Computed values

## NaCmPo$_{2}$ in R$\bar{3}$m
r2SCAN+rVV10 shifted to the HSE06 gap results
refractive index n (λ → ∞): 2.90
ion-clamped dielectric constant: 8.44
refractive index at a wavelength of 589 nm: 3.56
long-wavelength Δn: 0.264
refractive-index anisotropy at 589 nm: 0.604
direct-transition absorption onset at α = 1 × 10⁴ cm⁻¹: 1.73 eV

## Bi2AlS4Br in C2/m
r2SCAN shifted to the HSE06 gap + SOC results
refractive index n (λ → ∞): 2.98
ion-clamped dielectric constant: 8.88
refractive index at a wavelength of 589 nm: 3.51
long-wavelength Δn: 0.273
refractive-index anisotropy at 589 nm: 0.406
direct-transition absorption onset at α = 1 × 10⁴ cm⁻¹: 2.16 eV

## NiH$_{6}$I$_{2}$ in C2/m
r2SCAN+rVV10 shifted to the HSE06 gap results
refractive index n (λ → ∞): 1.86
ion-clamped dielectric constant: 3.46
refractive index at a wavelength of 589 nm: 1.94
long-wavelength Δn: 0.450
refractive-index anisotropy at 589 nm: 0.540
direct-transition absorption onset at α = 1 × 10⁴ cm⁻¹: 3.01 eV

## Ta$_{4}$Co$_{5}$As$_{5}$ in I$\bar{4}$
r2SCAN shifted to the HSE06 gap results
refractive index n (λ → ∞): 3.96
ion-clamped dielectric constant: 15.7
refractive index at a wavelength of 589 nm: 4.89
long-wavelength Δn: 0.016
refractive-index anisotropy at 589 nm: 0.085
direct-transition absorption onset at α = 1 × 10⁴ cm⁻¹: 2.04 eV

## BaPd$_{2}$F$_{8}$ in C2/m
r2SCAN shifted to the HSE06 gap results
refractive index n (λ → ∞): 1.86
ion-clamped dielectric constant: 3.47
refractive index at a wavelength of 589 nm: 2.00
long-wavelength Δn: 0.449
refractive-index anisotropy at 589 nm: 0.710
direct-transition absorption onset at α = 1 × 10⁴ cm⁻¹: 3.31 eV

## CaInF$_{5}$ in C2/c
r2SCAN shifted to the HSE06 gap results
refractive index n (λ → ∞): 1.41
ion-clamped dielectric constant: 2.00
refractive index at a wavelength of 589 nm: 1.42
long-wavelength Δn: 0.014
refractive-index anisotropy at 589 nm: 0.015
Abbe number V$_{d}$: 86

## RbPbTmCl$_{6}$ in P312
r2SCAN+rVV10 shifted to the HSE06 gap results
refractive index n (λ → ∞): 1.74
ion-clamped dielectric constant: 3.03
refractive index at a wavelength of 589 nm: 1.78
long-wavelength Δn: 0.046
refractive-index anisotropy at 589 nm: 0.052
Abbe number V$_{d}$: 30

## Zn$_{3}$AsP in P2$_{1}$/m
r2SCAN shifted to the HSE06 gap results
refractive index n (λ → ∞): 3.71
ion-clamped dielectric constant: 13.7
refractive index at a wavelength of 589 nm: 4.14
long-wavelength Δn: 0.372
refractive-index anisotropy at 589 nm: 0.812
direct-transition absorption onset at α = 1 × 10⁴ cm⁻¹: 0.47 eV

## Tl$_{2}$SrNpS$_{4}$ in P2/m
r2SCAN+rVV10 shifted to the HSE06 gap results
refractive index n (λ → ∞): 2.53
ion-clamped dielectric constant: 6.39
refractive index at a wavelength of 589 nm: 2.80
long-wavelength Δn: 0.144
refractive-index anisotropy at 589 nm: 0.190
direct-transition absorption onset at α = 1 × 10⁴ cm⁻¹: 2.10 eV

## Ba$_{2}$GdRuO$_{6}$ in Fm$\bar{3}$m
r2SCAN shifted to the HSE06 gap results
refractive index n (λ → ∞): 2.28
ion-clamped dielectric constant: 5.18
refractive index at a wavelength of 589 nm: 2.43
direct-transition absorption onset at α = 1 × 10⁴ cm⁻¹: 2.96 eV
theoretical onset energy in excess of the band gap E$_{g}$: 0.77 eV
direct-transition absorption onset at α = 10 × 10⁴ cm⁻¹: 3.00 eV

## BeP$_{2}$O$_{6}$ in C222$_{1}$
r2SCAN shifted to the HSE06 gap results
refractive index n (λ → ∞): 1.52
ion-clamped dielectric constant: 2.30
refractive index at a wavelength of 589 nm: 1.53
long-wavelength Δn: 0.015
refractive-index anisotropy at 589 nm: 0.016
Abbe number V$_{d}$: 91

## RbNa2AcCl6 in R3
r2SCAN+rVV10 shifted to the HSE06 gap results
refractive index n (λ → ∞): 1.64
ion-clamped dielectric constant: 2.69
refractive index at a wavelength of 589 nm: 1.66
long-wavelength Δn: 0.009
refractive-index anisotropy at 589 nm: 0.009
Abbe number V$_{d}$: 46